[DFT-PBEsol] cubic CuNi4GaSe8 (F-43m, No. 216), (110) biaxial strain, ε = -1.5% (remark: doubtful): strain normal to the (110) plane = 1.587 %
[DFT-PBEsol] rhombohedral Si5Ge3Sn2 (R3m, No. 160), P = 0.5 GPa: lattice constant a = 3.985 Å, lattice constant c = 50.21 Å, density = 4.298 g/cm³, mean distance to the nearest neighbour = 2.431 Å, shortest distance from Ge to its first shell of neighbours = 2.391 Å, longest distance from Ge to its first shell of neighbours = 2.627 Å
[DFT (r2SCAN)] hexagonal CrMoCN (P-6m2, No. 187), P = 8 GPa: calculated band gap = 0.00 eV
[DFT-PBE] orthorhombic TiVO4 (Cmmm, No. 65), [001] axis strained by +4.5%, remaining dimensions unchanged: net magnetic moment = 0.17 μB per atom
[MACE-MPA-0 (machine-learned potential)] orthorhombic ScIrPd (Imma, No. 74): shear modulus (Hill average) = 48.59 GPa, Young's modulus (Hill average) = 132.1 GPa, Poisson's ratio (Hill average) = 0.359, longitudinal speed of sound in a polycrystal = 4.478 km/s, transverse speed of sound in a polycrystal = 2.099 km/s, elastic Debye temperature = 272.3 K
[PET-OMat-S (machine-learned potential)] trigonal Ag2PdSn (P3m1, No. 156): shear modulus (Hill average) = 15.08 GPa, Young's modulus (Hill average) = 42.48 GPa, elastic constant C11 = 84.05 GPa, elastic constant C12 = 64.71 GPa, elastic constant C13 = 72.55 GPa, elastic constant C33 = 128.7 GPa
[WC] orthorhombic WMo (Cmmm, No. 65), -3.6% biaxial strain in (001), no Poisson relaxation (remark: without LO-TO splitting): highest zone-center phonon frequency = 282 cm⁻¹
[TPSS] cubic NdRuO3 (Pm-3m, No. 221): density of states within about 0.2 eV of the Fermi level = 1.489 states/eV per atom, spin polarisation near the Fermi level = 88.55 %, largest spin moment on one atom = 3.069 μB
[DFT-PBE] Ga2SeS, sheet, -1% biaxial strain in its plane (remark: doubtful): electron affinity = 3.93 eV
[DFT-PBE] tetragonal Sr2TiSnO6 (I4/m, No. 87), +2% axial strain in the [001] direction: mean electron effective mass = 0.56 electron masses
[DFT-PBE] tetragonal Ba2HfTaO6 (P4/mmm, No. 123): density of states within about 0.2 eV of the Fermi level = 0.199 states/eV per atom
[DFT (r2SCAN)] hexagonal TiReSi (P-62m, No. 189): density of states within about 0.2 eV of the Fermi level = 0.222 states/eV per atom
[PBEsol+D3(BJ)] orthorhombic Al3PAs2 (Imm2, No. 44): hole mass (harmonic mean over directions) = 0.274 m_e, shear modulus (Hill average) = 41.14 GPa, Young's modulus (Hill average) = 105.2 GPa, Poisson's ratio (Hill average) = 0.278, Vickers hardness (empirical estimate) = 6.213 GPa
[DFT-PBEsol] PbHgZnS3 (P3m1): volume = 25.6 Å³ per atom
[DFT (r2SCAN)] rhombohedral Mg2Pb2As3P (R3m, No. 160): formation energy = -0.23 eV per atom
[DFT-PBEsol] Zr2OsCu (P4/mmm), +1.6% uniaxial strain along [110], other dimensions held (remark: doubtful: the differences between the cells may be largely numerical noise or rounding): density of states within about 0.2 eV of the Fermi level = 0.815 states/eV per atom, mean Fermi velocity = 3.252 10⁵ m/s
[DFT (r2SCAN)] tetragonal Ru8CuAl7 (I4/mmm, No. 139), (001) biaxial strain, ε = +1%: strain normal to the (001) plane = -0.943 %
[LAK] monoclinic GeSi9 (Cm, No. 8): calculated band gap = 1.13 eV
[SevenNet-l3i5+D3(BJ) (machine-learned potential)] PF5 (P63/mmc), +2.25% shear strain between [1-100] and [0001]: energy relative to the unstrained cell = 0.058 meV/atom, shear stress = 0.058 GPa
[PBE+D3(BJ)] Al2Sn (I4/mmm): volume = 19.8 Å³ per atom
[MACE-MPA-0 (machine-learned potential)] TiSi (Cmmm), -2.4% uniaxial strain along [001]: energy relative to the unstrained cell = 3.355 meV/atom, uniaxial stress, positive in tension = -3.076 GPa
[mBJ] orthorhombic PbSi2C3 (Imm2, No. 44), [010] axis strained by +2.4%, remaining dimensions unchanged: mean electron effective mass = 0.32 electron masses
[DFT-PBE] orthorhombic Hf2ZrTiO8 (C222, No. 21): formation energy = -3.40 eV per atom
[DFT-PBE] trigonal CsRbCl2 (P-3m1, No. 164): bulk modulus = 13 GPa
[PET-OMAD-S (machine-learned potential)] rhombohedral InGaPSb (R3m, No. 160), (0001) biaxial strain, ε = -0.5%: energy relative to the unstrained cell = 0.430 meV/atom, mean in-plane stress, positive in tension = -0.516 GPa
[hybrid DFT (HSE06)] trigonal CdHgSTe (P3m1, No. 156), [0001] axis strained by +2.4%, remaining dimensions unchanged: calculated band gap = 0.26 eV
[DFT (r2SCAN)] trigonal Pb5Ge11 (P3m1, No. 156): volume = 28.3 Å³ per atom
[DFT-PBE] rhombohedral In4GaAl2P7 (R3m, No. 160), P = 1 GPa: hole mass (harmonic mean over directions) = 0.222 m_e
[PBE+D4] rhombohedral InGaSb2 (R-3m, No. 166) (remark: doubtful: it includes the strain energy of another functional's geometry): formation energy = 0.02 eV per atom
[rigid-ion Morse (force field)] tetragonal Zr2GeSiO8 (I-4, No. 82), -2.4% axial strain in the [110] direction: volume = 10.1 Å³ per atom
[DFT (r2SCAN)] cubic Al3InN4 (Pm-3m, No. 221): bulk modulus = 245 GPa
[CHGNet 0.3.0 (machine-learned potential)] MgCaO2 (R-3m), +1% biaxial strain in the (11-20) plane: energy relative to the unstrained cell = 1.412 meV/atom, mean in-plane stress, positive in tension = 1.881 GPa